## wurtzite aluminium nitride (P63mc, no. 186), O_{N}–Si_{Al} complex, charge -1, spin 1/2, about Cs symmetry, nucleus: N with 3 Al at 1.88 to 1.91 Å and 1 Si at 1.96 Å, 1.96 Å from the atom with the most spin, mean of 2 alike
DFT-HSE06 results
smallest-magnitude principal value of the ¹⁴N hyperfine tensor: 33.0 MHz
principal component of A(¹⁴N) with the second-largest magnitude: 33.2 MHz
A(¹⁴N) principal value (largest in magnitude): 39.1 MHz
core contribution to A_iso(¹⁴N): -1.20 MHz